Calculated properties

stannite Cu2HgSiTe4 [I-42m], Pt substituting for Si, 1 in 5 by TM (remark: doubtful: it includes the strain energy of another functional's geometry) → substitution energy 0.70 eV
AgAl [Fd-3m, cubic], In dopant on an Al site, 1 in every 16 substituted by rMS-RPBEl (remark: doubtful: it includes the strain energy of another functional's geometry) → substitution energy 0.39 eV
Pb2SnS2Se [P1, triclinic], Cl dopant on a Se site (next to 3 Pb and 3 Sn), 1 in every 6 substituted by LDA (remark: doubtful: it includes the strain energy of another functional's geometry) → substitution energy -0.47 eV
TaO2F [Ima2], V substituting for Ta, 1 in 8 by SG4 → substitution energy 2.29 eV
Rb2ZrClBr5 [I4mm], Se substituting for Cl, 1 in 4 by PBEsol (remark: doubtful: the cell's symmetry or starting geometry may have kept it from a lower structure) → substitution energy 3.02 eV
ScZr3Co8 [R3m], Lu substituting for Sc, 1 in 4 by PET-OMat-S (machine-learned potential) → substitution energy 0.26 eV
Cu3AsSSe3 [Cm, monoclinic], Ge dopant on an As site, 1 in every 4 substituted by r2SCAN+SOC (remark: doubtful: it includes the strain energy of another functional's geometry) → substitution energy -1.08 eV
FeB [Cmcm, orthorhombic], Sb dopant on a Fe site, 1 in every 12 substituted by PBEsol → substitution energy 5.15 eV
In3Ga3PSb5 [Cm, monoclinic], Pb dopant on an In site (next to 1 P and 3 Sb), 1 in every 9 substituted by PET-OMat-S (machine-learned potential) → substitution energy 0.83 eV
AgAlS2 [Pna2_1, orthorhombic], Cl dopant on a S site (site 2 of 2), 1 in every 16 substituted by r2SCAN+D3(BJ) → substitution energy 2.15 eV
scheelite ScVO4, Pt dopant on a vanadium site, 1 in every 4 substituted by HSE06 → substitution energy 9.20 eV
wolframite-type ScNbO4 [P2/c, monoclinic], K dopant on a Sc site, 1 in every 8 substituted by PBEsol → substitution energy 9.81 eV